{"formula": "C14 ScFe2", "sg": "P63/mmc", "xc": "r2SCAN", "crystal cohesive energy [eV/atom]": 4.60}
{"formula": "C15 HfV2", "sg": "Fd-3m", "xc": "r2SCAN", "crystal cohesive energy [eV/atom]": 5.22}
{"formula": "Na3Sn2ClF6", "sg": "R-3c", "xc": "r2SCAN", "crystal cohesive energy [eV/atom]": 3.92}
{"formula": "B2 HfCo", "sg": "Pm-3m", "xc": "r2SCAN", "crystal cohesive energy [eV/atom]": 5.96}
{"formula": "δ-Ni2Si", "case": "geometry: r2SCAN", "xc": "RPA", "crystal cohesive energy [eV/atom]": 4.77}
{"formula": "RbOs2O6", "sg": "Fd-3m", "xc": "r2SCAN", "crystal cohesive energy [eV/atom]": 5.12}
{"formula": "Ta", "sg": "Im-3m", "xc": "r2SCAN", "crystal cohesive energy [eV/atom]": 7.96, "experiment": "cohesive energy = 186.9 kcal/mol"}
{"formula": "o-LiBH4", "xc": "r2SCAN+rVV10", "crystal cohesive energy [eV/atom]": 3.25}
{"formula": "Ta3N5", "sg": "Cmcm", "xc": "r2SCAN", "crystal cohesive energy [eV/atom]": 7.25}
{"formula": "PbAlO(BO3)", "sg": "Pnma", "xc": "r2SCAN", "crystal cohesive energy [eV/atom]": 5.96}
{"formula": "EuCd2P2", "sg": "P-3m1", "xc": "r2SCAN", "crystal cohesive energy [eV/atom]": 2.98}
{"formula": "CuSe3Br", "sg": "Pmna", "xc": "r2SCAN", "crystal cohesive energy [eV/atom]": 2.75}
{"formula": "thenardite (Na2SO4)", "sg": "Fddd", "xc": "r2SCAN+rVV10", "crystal cohesive energy [eV/atom]": 4.40, "experiment": "cohesive energy = 2877.2 kJ/mol (298 K)"}
{"formula": "Cs2AgVS4", "sg": "Fddd", "xc": "r2SCAN", "crystal cohesive energy [eV/atom]": 3.76}
{"formula": "beta-FeSe", "sg": "P4/nmm", "xc": "r2SCAN", "crystal cohesive energy [eV/atom]": 4.01, "experiment": "cohesive energy = 707 kJ/mol (heats of formation)"}
{"formula": "BeBr2", "sg": "Ibam", "case": "on the r2SCAN+rVV10 structure", "xc": "diffusion Monte Carlo", "crystal cohesive energy [eV/atom]": 3.26, "experiment": "cohesive energy = 220.1 kcal/mol"}
{"formula": "GdCd4O(BO3)3", "sg": "Cm", "xc": "r2SCAN+rVV10", "crystal cohesive energy [eV/atom]": 5.43}
{"formula": "KNb3O8", "sg": "Cmcm", "xc": "r2SCAN", "crystal cohesive energy [eV/atom]": 6.41}
{"formula": "Hg3AsS4Br", "sg": "P63mc", "xc": "r2SCAN", "crystal cohesive energy [eV/atom]": 2.22}
{"formula": "SrAuSi3", "sg": "I4mm", "xc": "r2SCAN", "crystal cohesive energy [eV/atom]": 4.22}
{"formula": "perovskite EuMnO3", "xc": "r2SCAN", "crystal cohesive energy [eV/atom]": 5.55}
{"formula": "IrSn2", "sg": "Fm-3m", "xc": "r2SCAN", "crystal cohesive energy [eV/atom]": 4.85}
{"formula": "magnesite (MgCO3)", "xc": "r2SCAN+rVV10", "crystal cohesive energy [eV/atom]": 5.87, "experiment": "cohesive energy = 2707.7 kJ/mol (298.15 K, atomisation enthalpy at 298 K)"}
{"formula": "C15 YIr2", "sg": "Fd-3m", "xc": "r2SCAN", "crystal cohesive energy [eV/atom]": 7.00}